| crystal | symmetry | case | measured | theory | result |
|---|---|---|---|---|---|
| Sr2Ga2Al | Immm | - | - | HSE | softest optical mode frequency at q = 0 (negative if unstable) 73.43 cm⁻¹ |
| Pb2HgSn2S5 | R-3m | - | - | PET-OMat-S (machine-learned potential) | atomic volume 25.0 Å3/atom |
| In6P5As | C222 | - | - | GFN1-xTB (tight binding) | atomic volume 26.8 Å3/atom |
| CuCdGaS3 | Cm | - | - | GGA-PBEsol | elastic Debye temperature θD 298.8 K |
| antiperovskite Mn4N | Pm-3m | external pressure of 6 GPa | - | MACE-MPA-0 (machine-learned potential) | softest optical mode frequency at q = 0 (negative if unstable) 132.5 cm⁻¹ |
| Ba3BPO3 | P6_3/mmc | - | - | r²SCAN+D3(BJ) | static dielectric constant κ 14.3 |
| MgHfO3 | R32 | - | - | GGA-PBEsol | compression modulus 155 GPa |
| MgGeN2 | I-42d | - | - | GGA-PBEsol | atomic volume 11.8 Å3/atom |
| Ba3V2O8 | R-3m | +1.5% uniaxial strain along [1-100] | unstrained Ba3V2O8 (rhombohedral, R-3m): optical gap 4.0 eV (fundamental absorption boundary, optical absorption) | HLE17 | calculated min. direct gap 3.905 eV |
| rhombohedral Bi2Se3 | R-3m | -4.5% uniaxial strain along [0001] | unstrained Bi2Se3 (R-3m): band gap 0.3 eV (298 K) | r²SCAN | calculated VBM–CBM gap 0.36 eV |
| CdSn2ZnO4 | Pm | - | - | r²SCAN | electron effective mass m* 0.26 m₀ |
| Ca2MgGa3 | R-3m | on the lattice of Ca2MgAl3 | - | r²SCAN | density of states within about 0.2 eV of the Fermi energy 0.451 states/eV per atom; free-carrier plasma energy averaged over all directions 6.293 eV; in-plane Drude plasma frequency 6.928 eV; c-axis Drude plasma frequency 4.779 eV; bulk resistivity × MFP, directional mean 11.58 10⁻¹⁶ Ω m²; basal-plane ρλ 10.26 10⁻¹⁶ Ω m² |